Ru3Ti2Sc (P-3m1, #164) / phonons alone in r²SCAN, at 300 K / mean free path of electrons at 300 K in r2SCAN, with any correction for spin-orbit coupling 34.4 nm / phonon-limited resistivity at 300 K 4.21 μΩ cm
YBiB15C11N15H26Te3 (P1, #1) / r²SCAN+rVV10 / energy of formation -0.75 eV/atom
K2MgFeC6N6 (P21/c, #14) / r²SCAN / density 2.09 g/cm³ / energy above competing phases 39 meV/atom / cohesive energy 5.51 eV/atom
Si2TeS3 (C2, #5), (0 1 1)-oriented surface / r²SCAN (remark: may be polar) / surface energy 0.59 J/m2
Mg2LiK3Ge2O8 (Pca21, #29) / r²SCAN+rVV10 / energy of formation -2.26 eV/atom
VTiO3 (R3c, #161) / r²SCAN / energy of formation -2.98 eV/atom
SnHgSr2 (Fm-3m, #225) / HSE / computed least direct gap 0.57 eV
YZrO3 (C2), (011) surface / r²SCAN / surface energy 0.93 J/m2